DFT results

monoclinic CuRhTe4 in No. 10 | PET-OMat-S (machine-learned potential) | average volume per atom 25.6 Å3/atom